DFT results

With HSE06, we obtain for a substitutional Sb impurity at the Ge site in ZnCu2GeTe3S (Cm, No. 8) an ε(+1/0) − Ev of 0.27 eV and an Ec − ε(+1/0) of 0.22 eV.
Calculations on a P vacancy in ordered ZnSiAs1.5P0.5 (C2, No. 5) with r2SCAN with HSE06 band edges (remark: further charges may be stable) yield an ε(+1/−1) − Ev of 0.78 eV, an Ec − ε(+1/−1) of 1.01 eV, an ε(−1/−2) − Ev of 1.45 eV and an Ec − ε(−1/−2) of 0.34 eV.
With r2SCAN with HSE06 band edges, we obtain for a Sc vacancy in double perovskite ScSr2SbO6 (P2_1/c, No. 14) (remark: further charges may be stable) a 300 K emission peak width (FWHM) for capture of a CBM electron by the -2 charge state of 0.72 eV.
With r2SCAN+rVV10 with HSE06 band edges, we obtain for Te on Sb's site in zinc-blende GaSb (F-43m) (remark: further charges may be stable) an ε(+1/0) − Ev of 0.87 eV and an Ec − ε(+1/0) of 0.00 eV.